tetragonal MgHg$_{2}$Cd$_{2}$Se$_{5}$ [I$\bar{4}$m2, No. 119], holes / r2SCAN + SOC (remark: The undoped crystal's own electrons and holes change the coefficient by 10 μV/K or more up to 10¹⁸ per cm³ at 600 K and up to 10¹⁹ at 900 K, and the second set's often at heavier doping and lower temperature too. Those values, of which some even have their sign reversed, hang on the gap, and on giving electrons and holes the same relaxation time. r2SCAN usually makes a gap too narrow. HSE06 gives these bands a gap of 0.86 eV) / Seebeck coefficient at 300 K and a carrier concentration of 1e+18 cm⁻³ 507 μV/K / Seebeck coefficient at 300 K and a carrier concentration of 1e+19 cm⁻³ 316 μV/K / Seebeck coefficient at 300 K and a carrier concentration of 1e+20 cm⁻³ 154 μV/K / Seebeck coefficient at 300 K and a carrier concentration of 1e+21 cm⁻³ 39 μV/K
monoclinic Hf(AsO$_{4}$)F [C2/m, No. 12], electrons / HSE06 + SOC / Seebeck coefficient at 300 K and a carrier concentration of 1e+18 cm⁻³ -522 μV/K / Seebeck coefficient at 300 K and a carrier concentration of 1e+19 cm⁻³ -329 μV/K / Seebeck coefficient at 300 K and a carrier concentration of 1e+20 cm⁻³ -170 μV/K / Seebeck coefficient at 300 K and a carrier concentration of 1e+21 cm⁻³ -69 μV/K
tetragonal Ag$_{2}$CuPSe$_{4}$ [I$\bar{4}$, No. 82], electrons / HSE06 + SOC / Seebeck coefficient at 300 K and a carrier concentration of 1e+18 cm⁻³ -243 μV/K / Seebeck coefficient at 300 K and a carrier concentration of 1e+19 cm⁻³ -89 μV/K / Seebeck coefficient at 300 K and a carrier concentration of 1e+20 cm⁻³ -33 μV/K
trigonal thallium(I) tungstate [P$\bar{3}$m1, No. 164], electrons / HSE06 + SOC / Seebeck coefficient at 300 K and a carrier concentration of 1e+18 cm⁻³ -650 μV/K / Seebeck coefficient at 300 K and a carrier concentration of 1e+19 cm⁻³ -452 μV/K / Seebeck coefficient at 300 K and a carrier concentration of 1e+20 cm⁻³ -257 μV/K / Seebeck coefficient at 300 K and a carrier concentration of 1e+21 cm⁻³ -76 μV/K
InGa7N8 [Cm], holes / r2SCAN + SOC / Seebeck coefficient at 300 K and a carrier concentration of 1e+18 cm⁻³ 618 μV/K / Seebeck coefficient at 300 K and a carrier concentration of 1e+19 cm⁻³ 421 μV/K / Seebeck coefficient at 300 K and a carrier concentration of 1e+20 cm⁻³ 231 μV/K / Seebeck coefficient at 300 K and a carrier concentration of 1e+21 cm⁻³ 86 μV/K
orthorhombic AgRhGeS$_{4}$ [Imma, No. 74], holes / r2SCAN + SOC (remark: The undoped crystal's own electrons and holes change the coefficient by 10 μV/K or more up to 10¹⁹ per cm³ at 900 K, and the second set's often at heavier doping and lower temperature too. Those values hang on the gap, and on giving electrons and holes the same relaxation time. r2SCAN usually makes a gap too narrow. HSE06 gives these bands a gap of 1.52 eV) / Seebeck coefficient at 300 K and a carrier concentration of 1e+18 cm⁻³ 564 μV/K / Seebeck coefficient at 300 K and a carrier concentration of 1e+19 cm⁻³ 368 μV/K / Seebeck coefficient at 300 K and a carrier concentration of 1e+20 cm⁻³ 188 μV/K / Seebeck coefficient at 300 K and a carrier concentration of 1e+21 cm⁻³ 86 μV/K
CuPN2 [I-42d], electrons / r2SCAN + SOC / Seebeck coefficient at 300 K and a carrier concentration of 1e+18 cm⁻³ -383 μV/K / Seebeck coefficient at 300 K and a carrier concentration of 1e+19 cm⁻³ -194 μV/K / Seebeck coefficient at 300 K and a carrier concentration of 1e+20 cm⁻³ -60 μV/K
tetragonal Sr$_{6}$N$_{2}$Te$_{3}$ [I4/mmm, No. 139], holes / r2SCAN + SOC (remark: The undoped crystal's own electrons and holes change the coefficient by 10 μV/K or more up to 10¹⁸ per cm³ at 900 K, and the second set's often at heavier doping and lower temperature too. Those values hang on the gap, and on giving electrons and holes the same relaxation time. r2SCAN usually makes a gap too narrow. HSE06 gives these bands a gap of 1.59 eV) / Seebeck coefficient at 300 K and a carrier concentration of 1e+18 cm⁻³ 626 μV/K / Seebeck coefficient at 300 K and a carrier concentration of 1e+19 cm⁻³ 429 μV/K / Seebeck coefficient at 300 K and a carrier concentration of 1e+20 cm⁻³ 240 μV/K / Seebeck coefficient at 300 K and a carrier concentration of 1e+21 cm⁻³ 82 μV/K